Computed values

MgCdS2 (Pmn21); hybrid DFT (HSE06); calculated band gap E_g: 2.8 eV
Cs2Na3TlI6 (C2/m, No. 12); r²SCAN+rVV10; calculated band gap E_g: 3.6 eV
Ag2AuPS4 (Fmm2, No. 42); hybrid DFT (HSE06); calculated band gap E_g: 2.1 eV
YInTeO6 (P-31c, No. 163); hybrid DFT (HSE06); calculated band gap E_g: 4.7 eV
Li4PdPtH4 (P4/mmm, No. 123); hybrid DFT (HSE06); calculated band gap E_g: 0.0 eV
CsAt2 (I4/mmm, No. 139); r²SCAN+rVV10; calculated band gap E_g: 1.5 eV
Na2UZr2S6 (C2/m, No. 12); hybrid DFT (HSE06); calculated band gap E_g: 0.0 eV
Sc2In3UTe6 (C2/m); hybrid DFT (HSE06); calculated band gap E_g: 0.0 eV